Calculated properties

With r2SCAN+rVV10, we obtain for the reaction H2O(g) → OH* + H* (dissociative adsorption; OH goes to the Si atom and H to the C atom) at an atom of a step's edge and the lower terrace's nearest (bare C and bare Si) on stepped (0001) surface of 4H-SiC (bilayer step height), all other surface sites capped by H (2.62 nm² cell) a ZPE contribution to the overall reaction energy, from the separated reactants to the product of 0.13 eV.

Calculations on the reaction Cl* + H* → HCl(g) (recombinative desorption) at neighbouring atoms of two dimers in one row (Si-Cl and Si-H) on otherwise clean Si (001)-2×1 surface with +3.0% in-plane lattice strain (2.51 nm² cell) with r2SCAN+rVV10 (remark: a bare dimer is flat rather than buckled in some state; on this stretched face a flat dimer may be lower) yield a zero-point energy correction to the reaction energy to the separated products of -0.08 eV.

Calculations on the etch step *RuO + *F → RuOF(g) (the Ru is an adatom, and takes F from the terrace) on Ru(0001) with 8.9 F/nm² on the terrace (1.01 nm² cell) with r2SCAN+rVV10 (remark: the initial surface has a lower form; the open-shell product is less sure) yield a zero-point correction to the reaction energy to the separated products of -0.03 eV.

Calculations on the etch step *WO2 + *Cl → WO2Cl(g) (the W is an adatom, and takes Cl from the terrace) on W(110) with 3.5 Cl per nm² on its terrace (1.13 nm² cell) with r2SCAN+rVV10 (remark: the open-shell product is less sure) yield a zero-point correction to the reaction energy to the separated products of -0.04 eV.

Calculations on the etch step *GaF2 + *N + HF(g) + H2O(g) → *GaF2-F + *N-H + H2O(g) (HF splitting its H-F bond over GaF2 and N, with H2O as the proton's relay) on GaN(0001), with three F for every four top Ga atoms (1.05 nm² cell) with r2SCAN+rVV10 (remark: other bonds change too; the polar slab has an unscreened field) yield a zero-point correction to ΔE_r, non-interacting reactants to non-interacting products of 0.13 eV.

Calculations on the etch step (*Ge)2SiCl2 + HCl(g) → (*Ge)SiCl3 + *GeH (HCl breaking the Si-Ge back bond; once the site has reacted with 1 HCl) on chlorine-passivated Si₀.₅Ge₀.₅(100)-2×1 surface with a single Cl bonded to every dimer atom (at the Si that starts bonded to Cl at 2.05, Cl at 2.07, Ge at 2.40 and Ge at 2.41 Å, whose 2.41 Å bond breaks, 1.22 nm² cell) with r2SCAN+rVV10 (remark: includes the strain of a crowded layer; one random arrangement of the alloy; other bonds change too) yield a ZPE(product) − ZPE(separated reactants) of 0.03 eV.

Calculations on the ligand transfer O* + Hhfac → O-H* + hfac*, which hands hfac to a top Ga atom (originally bonded to 3 O) on bare β-Ga2O3(010) (1.37 nm² cell) with r2SCAN+rVV10 (remark: the surface is metastable, as it has a lower form) yield a ZPE(product) − ZPE(separated reactants) of 0.03 eV.

Calculations on the reaction O-H* + WCl5 → O-WCl4* + HCl (first ligand exchange) on hydroxylated (101) surface of α-cristobalite SiO₂, 4.9 OH nm⁻², all single silanols (1.63 nm² cell) with r2SCAN+rVV10 yield a change in the reaction energy on including ZPE, for separated reactants going to separated products of -0.12 eV.

Calculations on the reaction Cl* + H* → HCl(g) (recombinative desorption) at neighbouring atoms of two dimers in one row (Si-Cl and Si-H) on otherwise clean 2×1-reconstructed Si₀.₇₅Ge₀.₂₅(001) (2.41 nm² cell) with r2SCAN+rVV10 (remark: one random arrangement of the alloy) yield a zero-point energy correction to the reaction energy to the separated products of -0.08 eV.

Calculations on the reaction O-H* + BCl3 → O-BCl2* + HCl (first ligand exchange) on non-crystalline InGaZnO₄ bearing 6.9 surface OH groups per nm² (1.16 nm² cell) with r2SCAN+rVV10 (remark: one patch of a glass that a learned potential made; other bonds change too) yield a reaction zero-point energy change ΔZPE (infinitely separated reactants to infinitely separated products) of -0.09 eV.

With r2SCAN+rVV10, we obtain for the reaction Si-O + HF → Si-F + H-O of one molecule with one Si-O bond in amorphous SiOCN with 11% H (modelled as Si40O40N18C10H14) (at one 1.62 Å bond picked as typical, with the attacked Si bonded to 3 O and 1 N, and the leaving O to 2 Si at an angle of 120° to the bond) (remark: the glass is a bond-switching model; the attacked bond doesn't fully break) a ZPE correction to the reaction energy (from the gas-phase molecule and pristine glass) of 0.10 eV.

With r2SCAN+rVV10, we obtain for the etch step (*Ge)2(*GeBr)GeBr → the surface without it + GeBr2(g) (GeBr2 leaving, with its neighbour's Br) on dimer-reconstructed Ge(100)-(2×1) surface with each dimer atom capped by one Br (1.28 nm² cell) (remark: for the first to leave a perfect terrace) a zero-point correction to the reaction energy to the separated products of -0.08 eV.